Computed values

* gaseous COBr, name: bromooxocarbon: CCSD(T)//ωB97X-D3(BJ) (remark: not checked against measurements) IE_v 9.96 eV, vertical electron affinity 2.12 eV, adiabatic electron affinity (optimised anion fragmented but still loosely held together) 3.55 eV, VDE (anion optimizes to a loose complex of fragments) 3.37 eV
* ZrO2(-111) (monoclinic, hydroxylated, terminal OH 2.3/nm², bridging OH 2.3/nm², H2O 2.3/nm²), band of the bend of OH bonded to Zr (3 modes per cell), 1.3 nm² cell: PBEsol (remark: not checked against measurements) infrared band strength per cell for out-of-plane polarisation 100 km/mol
* bare copper(111), reaction HfCp(NMe2)3 → C11H22HfN3* + H* (by C-H scission; HfCp(NMe2)3 = (cyclopentadienyl)tris(dimethylamido)hafnium) at a full inhibitor layer of 2,2,6,6-tetramethyl-3,5-heptanedione (enol) (bound by Hthd → C11H19O2* + ½ H2; 1.3 per nm²), 1.48 nm² cell, gas at 10 Pa: transition-state theory on optB88-vdW//r²SCAN+rVV10 (remark: not checked against measurements; the inhibitors move aside, over an unknown barrier; with estimated vibrations) Arrhenius activation energy of the reaction from the adsorbed state at 250 °C 0.95 eV, log10 of the surface reaction rate constant relative to the adsorbed state, k in s⁻¹, T = 250 °C 3.6, base-10 logarithm of the reactive sticking coefficient, 250 °C -4.7
* the Σ67 (337)[1-10] symmetric tilt grain boundary in fcc Ir: r2SCAN shortest Ir-Ir contact 2.49 Å
* (2×1)-reconstructed Si(100) carrying one H on every dimer atom, etch step H2O2(g) → H2O (near the surface, with no covalent bond to it) + O (on the site's own Si and its neighbour Ge), with the surface's Si-Ge (the named bond) parted (the first reaction of H2O2 near the Si-Ge dimer bond of (*Ge)2(*GeH)SiH; Ge in place of three of the site's Si neighbours), 1.18 nm² cell: HSE06-D3(BJ)//r²SCAN+rVV10 (remark: r2SCAN+rVV10 missed its lab check on barriers; another bond may react more easily) barrier height measured from the adsorbed state 1.05 eV, energy of the TS referenced to the separated reactants 0.84 eV, reverse reaction barrier 5.42 eV, maximum energy climb along the reaction path, from any state to a later one 1.05 eV
* cubic GaAs (F-43m, No. 216), coherent (111) twin boundary, a rotation twin, under 2% tensile biaxial strain in the plane: HSE06 on r²SCAN geometries electron potential energy discontinuity at the fault, positive if higher on the cation-face side 0.008 eV
* amorphous In-Ga-Zn oxide (In:Ga:Zn = 2:3:1), Zn atom (bonded to 4 O; 3.27 Å from the defect) at an O vacancy holding one H (charge +1; as H on metal; the missing O was bonded to 1 In and 2 Ga; nearest metals Ga at 2.0 Å, In at 2.0 Å, Ga at 2.4 Å, Ga at 3.5 Å and Zn at 3.5 Å): r2SCAN (remark: not checked against measurements; a learned potential made the glass; without the cell's charged background, about 0.2 eV higher per unit of positive charge; with the core hole its sign may differ) initial-state Zn 1s core-level shift (CLS) from the mean Zn binding energy in the defect-free film 0.23 eV, ΔE_B(Zn 1s, initial state) with respect to the same site in the defect-free cell -0.04 eV
* VSi2 (P6222), H migration by the interstitial mechanism, no tunneling, in the fastest direction, along [001]: RPBE + harmonic transition-state theory on rescaled r²SCAN geometries and vibrations (remark: not checked against measurements) log10 of the diffusion coefficient in m²/s at 100 °C -11.4, log10 of the diffusion coefficient in m²/s at 400 °C -9.1, log10 of the diffusion coefficient in m²/s at 800 °C -8.0, Arrhenius activation energy E_a of diffusion at 400 °C 0.39 eV, log10 D_0 (D_0 in m²/s, T = 400 °C) -6.2